First-principles data

| Crystal | Space group | Method | Bare plasma frequency ωpl [eV] | Root-mean-square Fermi velocity [×10⁵ m/s] | Interconnect figure of merit ρλ [×10⁻¹⁶ Ω m²] | Lowest Drude plasma frequency [eV] | max. plasma freq. [eV] | ρλ product along the best axis [×10⁻¹⁶ Ω m²] |
|---|---|---|---|---|---|---|---|---|
| Au₂Ca₅In | No. 140 | r2SCAN meta-GGA | 2.47 | 3.51 | 30.1 | 2.46 | 2.50 | 29.7 |